Simulation summary

hybrid DFT (HSE06) predicts that MgZnYSi2 in Pmmm, no. 47 (remark: doubtful: the cell and its end members may not have kept one structure) has an energy relative to the composition-weighted average of Mg2YSi2 and Zn2YSi2 in their P4/mmm forms of -13.13 meV per atom.